PBEsol+DMFT run on Cu3Mn2Ni3 in R32, no. 155 finished: largest lasting moment of a d shell in the paramagnet = 3.561 μB, largest instantaneous moment of a d shell = 3.706 μB
PBEsol+DMFT run on cupric hexafluorosilicate in P-1, no. 2, oxygen-for-fluorine substitution (OF) (site 1 of 3), 16.7% O-doped finished: largest lasting moment of a d shell in the paramagnet = 1.921 μB, largest instantaneous moment of a d shell = 1.940 μB
PBEsol+DMFT run on CCo2MgRh in Pmmm, no. 47, aluminum-for-magnesium substitution (AlMg), 1 out of 6 finished: largest lasting moment of a d shell in the paramagnet = 0.521 μB, largest instantaneous moment of a d shell = 1.474 μB
PBEsol+DMFT run on Mo2Te8VW in P3m1, no. 156 finished: largest lasting moment of a d shell in the paramagnet = 0.776 μB, largest instantaneous moment of a d shell = 2.009 μB